KFeS2 [C2/m], (20-1) surface | r²SCAN | surface formation energy: 0.1 J/m2
Li2Ti3Pd2AuIn3 (103) [I-4m2, #119] | r²SCAN (remark: may be polar) | surface formation energy: 1.5 J/m2
Sr2N [R-3m], (10-14) surface | r²SCAN | surface formation energy: 0.4 J/m2
1T-TiTe2 [P-3m1], (0001) surface | r²SCAN+D4 | surface formation energy: 0.1 J/m2
selenium dioxide (100) [P21, #4] | r²SCAN+rVV10 | surface formation energy: 0.2 J/m2
manganese monoboride (114) [I41/amd, #141] | r²SCAN | surface formation energy: 2.7 J/m2
Sb4AsTe4 [P-3m1], (0001) surface | r²SCAN+rVV10 | surface formation energy: 0.2 J/m2
RbKNaAlH2F4 (111) [P42/mmc, #131] | r²SCAN | surface formation energy: 0.5 J/m2